{"formula": "monoclinic Ba2H2I2OS", "sg": "Cm", "case": "fixed H2Pb2SOI2 cell", "xc": "r2SCAN+rVV10", "average nearest-neighbor distance [Å]": 2.018, "mean radius of the first coordination shell around the barium site [Å]": 2.820}
{"formula": "cubic CaF6Ge", "sg": "Fm-3m", "xc": "DFT-r2SCAN", "average nearest-neighbor distance [Å]": 1.853, "lattice parameter a [Å]": 8.082, "shortest interatomic distance involving Ca [Å]": 2.244, "expt.": "a = 7.96 Å (ordered ReO3 type, high-temperature form, at or above 390 K)"}